Computed values

Q: What does r²SCAN give for I4BrCl (P1) (remark: doubtful: it includes the strain energy of another functional's geometry)?
A: The mixing enthalpy with respect to P1 I2Br and P1 I2Cl is 1.258 meV/atom.